Computed values

When BaLa2Zn2 in Cmmm (cell parameters taken from BaCa2Zn2) is calculated with DFT-r2SCAN, the average nearest-neighbour interatomic distance is 2.998 angstrom and the avg. NN distance at the La site (6 neighbors) is 3.207 angstrom. We ran DFT-r2SCAN on Hf2HgI2Br2 in C2/m (cell parameters taken from Ti2HgI2Br2) and found that its average nearest-neighbour interatomic distance is 2.933 angstrom and its avg. NN distance at the Hf site (8 neighbors) is 2.906 angstrom. When K2Li2Cd2Se3S in C2 (cell parameters taken from Rb2Li2Cd2Se3S) is calculated with DFT-r2SCAN, the average nearest-neighbour interatomic distance is 2.801 angstrom and the avg. NN distance at the K site (20 neighbors) is 3.994 angstrom. We ran r2SCAN+D3(BJ) on 1T-platinum diselenide in P-3m1 (sheared by +2.25% between the [11-20] and [0001] axes) and found that its average nearest-neighbour interatomic distance is 2.510 angstrom, its minimum distance from Pt to its nearest neighbors is 2.510 angstrom and its maximum first-shell bond length around platinum is 2.516 angstrom. We ran DFT-r2SCAN on LaReSi2 in Cmcm (cell parameters taken from LaMnSi2) and found that its average nearest-neighbour interatomic distance is 2.571 angstrom and its avg. NN distance at the Re site (4 neighbors) is 2.420 angstrom. We ran DFT-HSE06 on Cd6Te5Se in Cm (+2.25% biaxial strain in (010), no Poisson relaxation) and found that its average nearest-neighbour interatomic distance is 2.822 angstrom, its minimum distance from Se to its nearest neighbors is 2.727 angstrom and its maximum first-shell bond length around selenium is 2.764 angstrom. We ran DFT-r2SCAN on Ag2ZnGeS4 in Pc (on the lattice of Ag2ZnSiS4) and found that its average nearest-neighbour interatomic distance is 2.296 angstrom and its avg. NN distance at the Ge site (4 neighbors) is 2.217 angstrom. When Cu2InGaS4 in I-4 (on the lattice of Cu2InGaSe4) is calculated with DFT-r2SCAN, the average nearest-neighbour interatomic distance is 2.433 angstrom and the avg. NN distance at the S site (4 neighbors) is 2.471 angstrom. When Ru2Rh4In5Ga in I4mm (+3% uniaxial strain along [110], other dimensions held) is calculated with DFT-r2SCAN, the average nearest-neighbour interatomic distance is 2.743 angstrom, the minimum distance from Ga to its nearest neighbors is 2.670 angstrom and the maximum first-shell bond length around gallium is 3.273 angstrom. When Ti2NiB2 in P4/mbm (cell parameters taken from Ti2RuB2) is calculated with DFT-r2SCAN, the average nearest-neighbour interatomic distance is 2.120 angstrom and the avg. NN distance at the Ni site (12 neighbors) is 2.577 angstrom. When zirconium monotelluride in P-6m2 (uniaxial ε_[11-20] = +1.5%, ε_⊥ = 0) is calculated with DFT-r2SCAN, the average nearest-neighbour interatomic distance is 2.935 angstrom, the minimum distance from Zr to its nearest neighbors is 2.935 angstrom and the maximum first-shell bond length around zirconium is 2.942 angstrom. We ran DFT-r2SCAN on V4AuC2P in P-6m2 (on the lattice of Ta4AuC2P) and found that its average nearest-neighbour interatomic distance is 2.292 angstrom and its avg. NN distance at the V site (3 neighbors) is 2.134 angstrom. When CsNaHgSe2 in I-4m2 (cell parameters taken from CsNaHgTe2) is calculated with DFT-HSE06, the average nearest-neighbour interatomic distance is 3.115 angstrom and the avg. NN distance at the Se site (4 neighbors) is 2.843 angstrom. When WAlS4 in Cmmm (+1.8% shear strain between [100] and [001]) is calculated with DFT-PBEsol, the average nearest-neighbour interatomic distance is 2.338 angstrom, the minimum distance from S to its nearest neighbors is 2.296 angstrom and the maximum first-shell bond length around sulfur is 2.494 angstrom. We ran DFT-r2SCAN on Nb5Ag in P4/mmm (cell parameters taken from Nb5Cu) and found that its average nearest-neighbour interatomic distance is 2.782 angstrom and its avg. NN distance at the Ag site (14 neighbors) is 3.001 angstrom. We ran DFT-r2SCAN on L12 VIr3 (uniaxial ε_[001] = +3%, ε_⊥ = 0) and found that its average nearest-neighbour interatomic distance is 2.694 angstrom, its minimum distance from Ir to its nearest neighbors is 2.694 angstrom and its maximum first-shell bond length around iridium is 2.734 angstrom. When Al2SnO5 in Cmcm (on the lattice of Al2TiO5) is calculated with DFT-r2SCAN, the average nearest-neighbour interatomic distance is 1.839 angstrom and the avg. NN distance at the Sn site (6 neighbors) is 2.018 angstrom. We ran DFT-r2SCAN on TiTa2Nb5 in I4/mmm (cell parameters taken from TiTa2W5) and found that its average nearest-neighbour interatomic distance is 2.766 angstrom and its avg. NN distance at the Nb site (8 neighbors) is 2.766 angstrom. When gallium phosphide in Fm-3m (cell parameters taken from InP) is calculated with DFT-r2SCAN, the average nearest-neighbour interatomic distance is 2.747 angstrom and the avg. NN distance at the Ga site (6 neighbors) is 2.747 angstrom. We ran DFT-HSE06 on BaZnO2 in R-3m and found that its average nearest-neighbour interatomic distance is 1.992 angstrom, its a-axis length is 4.101 angstrom and its avg. NN distance at the Ba site (6 neighbors) is 2.706 angstrom. We ran DFT-r2SCAN on Ba2CaSbBr2Cl in P4/mmm (cell parameters taken from Sr2CaSbBr2Cl) and found that its average nearest-neighbour interatomic distance is 3.121 angstrom and its avg. NN distance at the Ba site (6 neighbors) is 3.141 angstrom. When SrCuGe3 in I4mm (cell parameters taken from SrPtGe3) is calculated with DFT-r2SCAN, the average nearest-neighbour interatomic distance is 2.668 angstrom and the avg. NN distance at the Cu site (5 neighbors) is 2.505 angstrom. We ran DFT-r2SCAN on W2Pt in I4/mcm (on the lattice of W2Co) and found that its average nearest-neighbour interatomic distance is 2.396 angstrom and its avg. NN distance at the Pt site (10 neighbors) is 2.532 angstrom. When Cr2Co in Fd-3m (-1.5% biaxial strain in (111), no Poisson relaxation) is calculated with DFT-r2SCAN, the average nearest-neighbour interatomic distance is 2.382 angstrom, the minimum distance from Cr to its nearest neighbors is 2.249 angstrom and the maximum first-shell bond length around chromium is 2.272 angstrom. We ran DFT-r2SCAN on Ti2NiGa in P4/mmm (on the lattice of Sc2NiGa) and found that its average nearest-neighbour interatomic distance is 2.772 angstrom and its avg. NN distance at the Ti site (14 neighbors) is 3.001 angstrom. We ran DFT-r2SCAN on InGa3P3As in R3m (cell parameters taken from InGa3P3Sb) and found that its average nearest-neighbour interatomic distance is 2.448 angstrom and its avg. NN distance at the As site (4 neighbors) is 2.496 angstrom. When NbPt2 in Immm (+3% uniaxial strain along [010], other dimensions held) is calculated with DFT-r2SCAN, the average nearest-neighbour interatomic distance is 2.807 angstrom, the minimum distance from Nb to its nearest neighbors is 2.807 angstrom and the maximum first-shell bond length around niobium is 2.854 angstrom. We ran DFT-r2SCAN on Ga3AlN4 in P-43m (uniaxial ε_[001] = +1.6%, ε_⊥ = 0) and found that its average nearest-neighbour interatomic distance is 1.925 angstrom, its minimum distance from N to its nearest neighbors is 1.902 angstrom and its maximum first-shell bond length around nitrogen is 1.962 angstrom. When In3Ga3Al2As8 in R3m (cell parameters taken from In3Ga3Al2Sb8) is calculated with DFT-r2SCAN, the average nearest-neighbour interatomic distance is 2.679 angstrom and the avg. NN distance at the As site (4 neighbors) is 2.731 angstrom. We ran DFT-PBEsol on Ca2Mn4PbGe3 in Amm2 (cell parameters taken from Ba2Mn4PbGe3) and found that its average nearest-neighbour interatomic distance is 2.649 angstrom and its avg. NN distance at the Ca site (16 neighbors) is 3.546 angstrom. When PtNi3 in R-3m (sheared by +3% between the [1-100] and [0001] axes) is calculated with DFT-r2SCAN, the average nearest-neighbour interatomic distance is 2.467 angstrom, the minimum distance from Ni to its nearest neighbors is 2.419 angstrom and the maximum first-shell bond length around nickel is 2.664 angstrom. We ran DFT-r2SCAN on Mg3Au2Ag in P4/mmm (cell parameters taken from Mg3Ir2Ag) and found that its average nearest-neighbour interatomic distance is 2.726 angstrom and its avg. NN distance at the Au site (14 neighbors) is 2.910 angstrom.